Computed values

rhombohedral Ag$_{4}$SrP$_{2}$ [R-3m] by MACE-MPA-0 (machine-learned potential) => bulk modulus B 65 GPa
wurtzite CdO, -1% biaxial strain in the (0001) plane by PBE0 => calculated lowest direct bandgap 1.775 eV; vs measured: unstrained CdO (rocksalt, Fm-3m): smallest direct gap 2.3 eV (optical band gap)
Fe3ReO6 [P21/c] by PBE+U => unit-cell parameter a 5.373 Å, b-axis length 5.320 Å, unit-cell parameter c 9.445 Å, β (conventional cell) 124.2 deg
tetragonal Pb$_{3}$ZrHf$_{2}$O$_{9}$ [P4/mmm], on the lattice of Ba3ZrHf2O9 by DFT-HSE06 => calculated band-gap energy 3.5 eV